DFT results

At the PBEsol level, La3In2Ga (space group P-3m1) shows a min. optical phonon freq. at Γ (imag. as negative) of 59.69 cm-1.
At the MS-PBEl level, MoRu (space group P21/m) shows a near-Fermi-level density of states (DOS, window half-width ≈ 0.2 eV) of 1.012 states/eV per atom.
According to HSE06, L12 Cu3Ag has a min. optical phonon freq. at Γ (imag. as negative) of 123.4 cm-1.
At the HSE06 level, CsAuZnTeSe (space group C2/m) shows a maximum phonon frequency at Γ (simulation cell) of 224.8 cm-1 and a mixing enthalpy with respect to Cmme CsAuZnSe2 and Cmme CsAuZnTe2 of 4.539 meV atom⁻¹.
According to HSE06, lanthanum diselenide (LaSe2) (space group P21/c) has a calculated lowest direct bandgap of 1.294 eV.
According to PBEsol, half-Heusler lithium zinc arsenide (uniaxial [110] strain of -2%) has a volume per atom of 16.7 Å3/atom.
According to r2SCAN+SOC, alpha-O (space group C2/m) has a net magnetic moment μ of 1.00 μB/atom.
According to PBEsol, Sc2Co2Al (space group Immm) has a near-Fermi-level density of states (DOS, window half-width ≈ 0.2 eV) of 0.806 states/eV per atom, a Hill shear modulus of 41.82 GPa, a VRH-averaged elastic modulus E of 112.9 GPa, a Poisson's ratio (Hill) of 0.349, a longitudinal sound velocity v_l (polycrystalline) of 5.966 km/s and a polycrystalline shear wave velocity of 2.870 km/s.
According to PET-MAD-S 1.6 (machine-learned potential), Sc3Ga4Si2 (space group P-62m) has a Hill shear modulus of 34.16 GPa, a VRH-averaged elastic modulus E of 90.12 GPa, a single-crystal elastic constant C11 of 132.5 GPa, a single-crystal elastic constant C12 of 68.41 GPa, a single-crystal elastic constant C13 of 54.15 GPa and a single-crystal elastic constant C33 of 130.8 GPa.
At the MACE-MPA-0 (machine-learned potential) level, Pb4SnTe5 (space group R-3m) (ε_biax = -3% in the (0001) plane) (remark: without LO-TO splitting) shows a maximum zone-center phonon frequency (no LO-TO splitting) of 142 cm-1.
At the PBEsol level, Na2LiTl2Br5 (space group C2/m) shows a direction-averaged optical dielectric constant of 3.987 and a direction-averaged n(0) of 1.997.
At the r2SCAN level, Ga3In2N4Sb (space group Imm2) shows a heat of formation of -0.20 eV atom⁻¹.